Simulation summary

Q: What does HSE06 give for orthorhombic InGaIr₂S₆ (Fdd2)?
A: The calculated lowest direct bandgap is 2.04 eV.

Q: What does r2SCAN give for tetragonal Fe₈H (I4̄m2)?
A: The formation energy is 0.01 eV per atom.

Q: What does r²SCAN+U give for tetragonal KMo₂F₆ (I4̄m2)?
A: The largest site-resolved magnetic moment is 2.28 μ_B, the net magnetization is 0.07 T and the ferromagnetic stabilization energy relative to the lowest competing magnetic order is -36 meV per magnetic atom.

Q: What does PBE give for orthorhombic CrBO₃ (Pnma) (compare: structure)?
A: The band-gap energy calculated with the Perdew–Burke–Ernzerhof functional is 1.19 eV.

In the lab, CdSe (P63mc) shows a band gap of 1.8 eV (0 K).
Q: What does G₀W₀@r²SCAN give for wurtzite CdSe (P63mc)?
A: The smallest vertical quasi-particle gap at the G₀W₀ level with an r²SCAN reference is 1.82 eV and the energy of the minimum direct gap above E_g in r²SCAN-based G₀W₀ is 0.00 eV.

Task: estimate the r2SCAN result for Mg7Ag (P4/mmm).
Answer: density 2.68 g/cm3, cohesive energy 1.89 eV per atom and total density of states (TDOS) at E_F 0.38 per eV per atom

Task: estimate the r2SCAN result for tetragonal WCo₂Ir₄Ga (P4/mmm) (no spin).
Answer: density 17.76 g/cm3, cohesive energy 6.29 eV per atom and total density of states (TDOS) at E_F 0.585 per eV per atom

Task: estimate the r2SCAN result for orthorhombic LuPS (Pnma).
Answer: bulk elastic modulus 99 GPa

Q: What does PBE give for GdPdZn (P-62m)?
A: The rigidity modulus is 28.3 GPa and the Young's modulus is 76 GPa.

Q: What does r2SCAN give for orthorhombic CuCo₄FeS₆ (C222)?
A: The largest site-resolved magnetic moment is 3.41 μ_B, the net magnetization is 0.00 T and the ferromagnetic stabilization energy relative to the lowest competing magnetic order is -225 meV per magnetic atom.

Q: What does PBE give for rhombohedral Ta₂W₂O₁₁ (R3̄m)?
A: The formation energy is -2.49 eV per atom.

Q: What does HSE06 give for tetragonal Ag₂CdO₂ (P4₁2₁2)?
A: The calculated lowest direct bandgap is 1.08 eV, the density is 7.15 g/cm3 and the formation energy ΔE_cp relative to the most competing phases is 18 meV per atom.

Q: What does r2SCAN give for MgHfS3 (Fddd)?
A: The formation energy is -1.73 eV per atom.

Task: estimate the PBEsol result for trigonal NbPdP₈ (P3̄1c).
Answer: formation energy -0.43 eV per atom

Task: estimate the HSEsol result for tetragonal double perovskite Cs₂AgAuCl₆.
Answer: calculated E_gap 1.52 eV

Q: What does r2SCAN give for monoclinic Cr₂F₅ (C2/c)?
A: The density is 3.71 g/cm3, the formation energy ΔE_cp relative to the most competing phases is 27 meV per atom and the cohesive energy is 4.55 eV per atom.